Simulation summary

ReTc5Sn2As12 in Cmc2_1 (gap: HSE06, wavelength: 2000, thickness: 500) was studied in r2SCAN+rVV10 with independent particles and HSE06's gap, at 2000 nm, where its real part of the refractive index at 2000 nm (provided the direct gap exceeds the photon energy) equals 4.84 and its Δn at 2000 nm (for hν < direct Eg) equals 0.021.